SiSn (space group Amm2) by DFT-r2SCAN -> volume 27.2 Å³/atom
PbSnO₃ (lead metastannate) (space group No. 38) by DFT-PBE -> lowest optical phonon frequency at Γ (imaginary shown as negative) -53.00 cm⁻¹
Li-Cu-In compound LiCu₃In₂ (space group No. 194) by MACE-MPA-0 (machine-learned potential) -> bulk elastic modulus 54 GPa
CoAl (cobalt monoaluminide) (space group No. 166) by DFT-PBE -> calculated energy band gap 0.00 eV; vs experimental value: CoAl (Pm-3m): band gap 0 eV (metallic, no gap)
ScGe₂SbSe₅ (space group No. 156) by DFT (LDA) -> hole conductivity effective mass (directional harmonic mean) 0.582 m₀
W3Tc (space group Pm-3n) by DFT-PBEsol -> DOS near EF (about ±0.2 eV) 0.858 states/eV per atom
KScTi2O6 (space group I-42m) by MACE-MPA-0+D3(BJ) (machine-learned potential) -> volume 11.0 Å³/atom
YAlPAs (space group R3m) by DFT-PBEsol -> static dielectric constant 12.4